First-principles data

At the r²SCAN+U level, Ca$_2$VF$_8$ in C2/m shows a magnetisation μ$_{0M}$ of 0.081 T. According to r²SCAN, VMn$_2$Rh$_3$ in Pmmm has a magnetisation μ$_{0M}$ of 0.070 T and a spin polarization at the Fermi level of 8 %. According to r²SCAN, Ba$_5$Cu$_2$ in C2/c has a magnetisation μ$_{0M}$ of 0.028 T and a spin polarization at the Fermi level of 9 %. According to r²SCAN+U, Fe$_2$In$_2$O$_7$ in Fd$\bar{3}$m has a magnetisation μ$_{0M}$ of 0.78 T and a spin polarization at the Fermi level of 100 %. According to r²SCAN, Ba$_3$SbO$_6$ in P2$_1$/c has a magnetisation μ$_{0M}$ of 0.067 T and a spin polarization at the Fermi level of -100 %. At the r²SCAN+U level, LiCeIn$_2$Cl$_6$ in C2/m shows a magnetisation μ$_{0M}$ of 0.041 T. At the r²SCAN+U level, RbMnCrF6 in P312 shows a magnetisation μ$_{0M}$ of 0.61 T. At the r²SCAN level, Eu$_2$H$_5$ in I4$_1$/amd shows a magnetisation μ$_{0M}$ of 1.87 T and a spin polarization at the Fermi level of 100 %. At the r²SCAN level, WMnFe in R$\bar{3}$m shows a magnetisation μ$_{0M}$ of 0.17 T and a spin polarization at the Fermi level of -11 %. According to r²SCAN, Ba8Sr6Ni in R-3 has a magnetisation μ$_{0M}$ of 0.018 T and a spin polarization at the Fermi level of 24 %. At the r²SCAN+rVV10 level, Pu$_3$TeCl$_7$ in P3m1 shows a magnetisation μ$_{0M}$ of 0.46 T. At the r²SCAN level, KBa2WO6 in P21/c shows a magnetisation μ$_{0M}$ of 0.069 T and a spin polarization at the Fermi level of -100 %. According to r²SCAN, Y2CoNi3P4 in P-4m2 has a magnetisation μ$_{0M}$ of 0.12 T and a spin polarization at the Fermi level of 36 %. According to r²SCAN+U, NiCr$_2$V$_3$(PO$_4$)$_6$ in P1 has a magnetisation μ$_{0M}$ of 0.028 T. According to r²SCAN+U, steedeite (NaMn$_2$H$_2$Si$_3$BO$_{11}$) has a magnetisation μ$_{0M}$ of 0.55 T. According to r²SCAN+U+rVV10, RhCo$_{2}$CsCl$_{8}$ in R$\bar{3}$, no. 148 has a magnetisation μ$_{0M}$ of 0.24 T.